First-principles data

[HSEsol] orthorhombic ScRh5 (Cmmm, No. 65): density of states within about 0.4 eV of the Fermi level = 0.781 states/eV per atom
[r2SCAN+D3(BJ)-ATM] monoclinic Nb4S5Se3 (Cm, No. 8), on the lattice of Mo4S5Se3: density of states within about 0.4 eV of the Fermi level = 0.671 states/eV per atom